Computed values

## otherwise clean Ge(001)-2×1, reaction Al(CH3)2* → AlCH3* + CH3* (decomposition of an adsorbed fragment; the group's CH3 moves to a surface Ge atom that is three or more bonds from its site, and its Al atom bonds to a surface Ge atom that is two bonds from its site) at the two atoms of one dimer (Ge-Al(CH3)2 and Ge-CH3), 2.56 nm² cell
HSE06-D3(BJ)//r2SCAN+rVV10 results
remark: r2SCAN+rVV10 missed its lab check on barriers; a state with two lone dangling bonds may have a lower, spin-polarized form
barrier height: 0.61 eV
reverse activation barrier E_a(rev): 0.67 eV

## HfO2 in the monoclinic P21/c phase with cation-site fractions of 12.5% Y and 6.25% Ge and a compensating O-site vacancy fraction of 3.12%, stress-free, one quasi-random Hf26Y4Ge2O62 cell
r2SCAN+rVV10 results
mean strain-clamped static permittivity, electronic plus ionic: 16.8
minimum principal value of the static relative permittivity tensor at fixed strain: 14.4
intermediate principal low-frequency dielectric constant at constant strain, ionic plus electronic: 17.4
ε_max^S (static, largest principal value): 18.6